At the BEEF-vdW on rescaled rev-vdW-DF2 geometries level, subsurface sulfur occupying an interstitial position in Si-terminated PtSi(011) (axis convention b < a < c, θ(S) = 1.3 nm⁻², preferred site between 2.37 and 4.73 Å deep) (remark: the same calculation in rev-vdW-DF2 missed its lab check on pure metals; metastable, as a structure with a displaced host atom lies lower) shows an absorption energy (S taken from gaseous H2S minus H2, negative if exothermic) of 3.45 eV and an energy relative to S on the surface of 4.37 eV. According to rev-vdW-DF2, subsurface hydrogen occupying an interstitial position in Si-terminated ZrSi₂(021) (c < a < b setting, H coverage 1.6 nm⁻², lowest-energy site at depth 2.58–5.16 Å) (remark: this method missed its lab check on pure metals) has an absorption energy (H taken from gaseous ½ H2, negative if exothermic) of 0.65 eV and an energy relative to H on the surface of 1.13 eV.